Calculated properties

formula & symmetry & case & functional & remark & result \\
\hline
ordered Mg0.8Zn0.2O & I4/mmm & (001) in-plane biaxial strain of +1.2% & GGA-PBEsol & - & atomic volume 9.6 Å^3/atom \\
AlCo4Ti & F-43m & - & MACE-MPA-0 (machine-learned potential) & without LO-TO splitting & maximum zone-center phonon frequency (no LO-TO splitting) 378 cm⁻¹ \\
GaGeHf4 & I422 & - & r²SCAN & - & atomic volume 19.4 Å^3/atom \\
HfZr4S3Se7 & P3m1 & - & rVV10 & - & K0 37 GPa \\
CoZr2 & I4/mcm & - & HSE & without LO-TO splitting & maximum zone-center phonon frequency (no LO-TO splitting) 212 cm⁻¹ \\
BiCdPSi & I2_12_12_1 & uniaxial strain ε = +2.4% along [010] & r²SCAN & - & energy difference ΔE with respect to the unstrained lattice 2.459 meV/atom; σ (uniaxial, tension positive) 1.240 GPa \\
BClN2Sr2 & R-3m & - & r²SCAN & doubtful: two programs disagree under PBEsol & κl,avg (300 K) 5.482 W/m-K; lattice thermal conductivity κ⊥ (normal to c) at 300 K 6.590 W/m-K; κL along the c axis at 300 K 3.267 W/m-K; mean phonon thermal conductivity κph at 300 K, excluding phonon-isotope scattering 5.579 W/m-K \\
NbPt & Pmma & -1.6% uniaxial strain along [001] & HSE & - & atomic volume 15.9 Å^3/atom \\
BGa3P4 & P-4m2 & - & DFT-LDA & - & atomic volume 17.7 Å^3/atom \\
KRb2S4W & I-42m & - & GGA-PBEsol & - & atomic volume 29.8 Å^3/atom \\
BiGaMg2O6 & R3 & - & GW (G0W0 from HSE06) & - & theoretical minimum direct band gap 3.590 eV \\
Sr6Te4SSe & C2/m & - & r²SCAN & - & average electronic part of the relative permittivity 5.087; directionally averaged long-wavelength refractive index 2.256 \\
Mo3Nb & P4_2/mmc & - & r²SCAN & - & calculated density 9.624 g cm⁻³; average nearest-neighbor distance 2.612 Å; unit cell dimension a 5.076 Å; unit-cell edge length c 5.100 Å; d_avg (Mo site to first-shell neighbours) 2.920 Å \\
ScZnZr & P4/nmm & in the unit cell of ScZrAl & GGA-PBEsol & - & e-ph resistivity at 300 K (I ∥ ab) 50.72 micro-ohm cm; ρc (phonon-limited, 300 K) 106.5 micro-ohm cm; electron-phonon coupling parameter 0.598; mean free path of electrons at 300 K 2.195 nm \\
F2O6P2Ti & P-3m1 & (0001) in-plane biaxial strain of +1.5% & HSE06+D3 & doubtful: two programs disagree under rVV10 & unit-cell edge length c 5.902 Å \\
CaCd2Ga2N4 & Cm & - & r²SCAN & - & calculated density 6.150 g cm⁻³; average nearest-neighbor distance 2.072 Å; unit cell dimension a 11.94 Å; cell parameter along the b axis 3.335 Å; unit-cell edge length c 8.316 Å; ∠(a, c) of the conventional cell 131.3 ° \\